Simulation summary

4H-SiC(11-20) with adsorbed H covering the rest of the surface, band of the Si-H stretch of SiH bonded to three C (the lower in wavenumber of 2 such; one mode per cell) at the reacting site before the step SiH4(g) → SiH3* + H* (at two bonded surface atoms (bare Si and bare C)), 1.1 nm² surface cell by GGA-PBEsol → mean internuclear distance r of the bonds taking part in the stretch 1.510 Å
ZnInGaO4 (space group R3m), Ge on Zn's site, ordered model, charge +2, no free-carrier scattering, 1e20 defects/cm³, averaged over directions by r2SCAN + T-matrix and Boltzmann transport (remark: this method missed its lab check on dopants that give free carriers; the defect's scattering is probably a little low; the real, disordered material conducts heat much less well) → lattice thermal conductivity at room temperature with a boundary scattering length of 20 nm 5.05 W/(m·K), lattice thermal conductivity at room temperature with a boundary scattering length of 100 nm 8.60 W/(m·K), lattice thermal conductivity at room temperature with a boundary scattering length of 1000 nm 14.4 W/(m·K)